First-principles data

Compound & Space group & System & Functional & ⟨δ⟩ relative to InSb [mm/s] \\
\hline
Ba$_5$Sb$_2$O$_2$ & P4/mmm & 121Sb Mössbauer spectrum & r2SCAN+rVV10 & 1.27 \\
Ti$_{10}$AlSb$_5$ & I422 & 121Sb Mössbauer spectrum & r2SCAN & 2.33 \\
Rb$_3$KAg$_2$Sb$_2$ & Pm & 121Sb Mössbauer spectrum & r2SCAN+rVV10 & 1.08 \\
Sr$_2$PtSb$_2$ & C2/m & 121Sb Mössbauer spectrum & r2SCAN+rVV10 & 0.92 \\
SiSb$_2$ & Pbam & 121Sb Mössbauer spectrum & r2SCAN+rVV10 & -1.80 \\
Hf$_3$TiC$_2$Sb$_2$ & P3m1 & 121Sb Mössbauer spectrum & r2SCAN & 0.38 \\
WSb$_2$O$_6$ & P2$_1$ & 121Sb Mössbauer spectrum & r2SCAN & -4.71 \\
SrPd6Sb4 & P-6m2 & 121Sb Mössbauer spectrum & r2SCAN & 0.85 \\
SrPtSb$_2$ & P2$_1$/m & 121Sb Mössbauer spectrum & r2SCAN+rVV10 & -0.29 \\
InSb2Se4Br & C2/m & 121Sb Mössbauer spectrum & r2SCAN+rVV10 & -6.07 \\
SbP$_4$O$_{12}$ & P$\bar{1}$ & 121Sb Mössbauer spectrum & r2SCAN & -1.76 \\
ZnSbN & Cm & 121Sb Mössbauer spectrum & r2SCAN+rVV10 & -2.35 \\
WSb$_3$(PO$_4$)$_6$ & R3 & 121Sb Mössbauer spectrum & r2SCAN & -1.80 \\
Ba$_2$MgZnSb$_4$ & I$\bar{4}$m2 & 121Sb Mössbauer spectrum & r2SCAN+rVV10 & -0.22 \\
Ba2LaRh4Sb3 & P-4m2 & 121Sb Mössbauer spectrum & r2SCAN & 1.59 \\
Na6TlSb4 & C2/c & 121Sb Mössbauer spectrum & r2SCAN+rVV10 & -0.61 \\
Ba$_2$RhCu$_3$Sb$_4$ & P$\bar{4}$m2 & 121Sb Mössbauer spectrum & r2SCAN & 0.16 \\
Ba$_3$Sb$_2$O & Pbam & 121Sb Mössbauer spectrum & r2SCAN+rVV10 & 0.72 \\
Sr$_2$RhPt$_3$Sb$_4$ & P$\bar{4}$m2 & 121Sb Mössbauer spectrum & r2SCAN & 0.75 \\
SbO(SO$_4$) & P$\bar{1}$ & 121Sb Mössbauer spectrum & r2SCAN & -3.19 \\
monoclinic Ca3LuSb3 & Cc & 121Sb Mössbauer spectrum & r2SCAN+rVV10 & 1.52 \\
Sr$_6$Sb$_3$P & P2$_1$/c & 121Sb Mössbauer spectrum & r2SCAN+rVV10 & 1.19 \\
Sr$_3$Pd$_2$Sb$_4$ & C2/m & 121Sb Mössbauer spectrum & r2SCAN+rVV10 & -0.09 \\
U$_2$AuSb$_4$ & P$\bar{4}$m2 & 121Sb Mössbauer spectrum & r2SCAN+rVV10 & -0.04 \\